## amorphous WO3 with 4.1 OH per nm² (a model of tungsten's native oxide), carrying the product of O-H* + Ru(cymene)(chd) → O-Ru(chd)(cymene·H)*, reaction Ru(chd)(cymene·H)* + H2 → Ru(cymene·H)(H2)* + chd, 1.46 nm² cell, gas at 10 Pa
transition-state theory on rev-vdW-DF2//r²SCAN+rVV10 results
remark: not checked against measurements; a higher saddle may lie on the way; a lower path may exist; an unconfirmed saddle; from a constrained structure, not a true saddle; one patch of a glass that a learned potential made; with estimated vibrations
log10 of the rate constant of the reaction from the adsorbed state in s⁻¹ (250 °C): -0.4

## wurtzite-type CoO(0001) surface with a bridging OH coverage of 5.7 nm⁻² (model of the native oxide of Co), reaction Mo(C6H6)2 → C12H11Mo* + H* (by C-H scission), 1.40 nm² supercell, gas pressure 10 Pa
transition-state theory on rev-vdW-DF2//r²SCAN+rVV10 results
remark: this method missed its lab check on sticking probabilities; a lower path may exist; this method nearly closes the oxide's gap; with estimated vibrations
log10 of the rate constant of the reaction from the adsorbed state in s⁻¹ (250 °C): -1.5

## amorphous SiO2 with 4.1 F per nm², reaction F* + MoOCl4 → MoOFCl4* (bound by one of its O in the place of that F), 1.45 nm² cell, gas at 10 Pa
transition-state theory on optB88-vdW//r²SCAN+rVV10 results
remark: r2SCAN+rVV10 missed its lab check on sticking probabilities; one patch of a glass that a learned potential made; the slab has a lower form; with estimated vibrations
log10 of the rate constant of the reaction from the adsorbed state in s⁻¹ (250 °C): -2.0

## dimerized Si(100)-(2×1) slab bearing one NH2 per dimer along one side of the row and one H per dimer along the other, reaction N-H* + MoO2Cl2 → N-MoOCl2(OH)*, 1.18 nm² supercell, gas pressure 10 Pa
transition-state theory on HSE06-D3(BJ)//r²SCAN+rVV10 results
remark: r2SCAN+rVV10 missed its lab check on sticking probabilities; a spin crossing wasn't calculated; other bonds change too; the saddle may be that of another motion
log10 of the rate constant of the reaction from the adsorbed state in s⁻¹ (250 °C): 7.0

## a-MoO3 surface (4.1 OH nm⁻²) representing the native oxide of molybdenum, reaction O-H* + Ru(EtCp)(NC4H4) → O-Ru(NC4H4)* + EtCpH (Ru(EtCp)(NC4H4) = (ethylcyclopentadienyl)(pyrrolyl)ruthenium), 1.46 nm² supercell, gas pressure 10 Pa
transition-state theory on rev-vdW-DF2//r²SCAN+rVV10 results
remark: this method missed its lab check on sticking probabilities; one patch of a glass that a learned potential made
log10 of the rate constant of the reaction from the adsorbed state in s⁻¹ (250 °C): -1.8

## hydroxylated monoclinic HfO2(-111) slab with a terminal OH density of 2.3 nm⁻² and a bridging OH density of 2.3 nm⁻², reaction Ru(EtCp)2 → Ru(EtCp)* + EtCp* (Ru(EtCp)2 = bis(ethylcyclopentadienyl)ruthenium), 1.31 nm² supercell, gas pressure 10 Pa
transition-state theory on ωB97M-V//r²SCAN+rVV10 results
remark: r2SCAN+rVV10 missed its lab check on sticking probabilities; with estimated vibrations
log10 of the rate constant of the reaction from the adsorbed state in s⁻¹ (250 °C): -14.4

## β-Si3N4(0001) with a mixed termination of Si-H at 6.0 nm⁻² and NH at 6.0 nm⁻², reaction N-H* + Ru(dmbd)(CO)3 → N-Ru(CO)3(dmbd·H)* (Ru(dmbd)(CO)3 = tricarbonyl(2,3-dimethylbutadiene)ruthenium), 1.50 nm² supercell, gas pressure 10 Pa
transition-state theory on optB88-vdW//r²SCAN+rVV10 results
remark: r2SCAN+rVV10 missed its lab check on sticking probabilities; a lower path may exist; with estimated vibrations
log10 of the rate constant of the reaction from the adsorbed state in s⁻¹ (250 °C): -16.7

## amorphous Al2O3 film surface with an areal OH density of 7.2/nm², reaction O-[C4H11Si]* + MoO2Cl2 → O-MoOCl2(O[C4H11Si])* at a full inhibitor layer of butylsilane (bound by SiH3(nBu) + H* → SiC4H11* + H2; 2.7 per nm²), 1.11 nm² supercell, gas pressure 10 Pa
transition-state theory on HSE06-D3(BJ)//r²SCAN+rVV10 results
remark: not checked against measurements; from a constrained structure, not a true saddle; one patch of a glass that a learned potential made; the slab has a lower form; with estimated vibrations
log10 of the rate constant of the reaction from the adsorbed state in s⁻¹ (400 °C): 6.7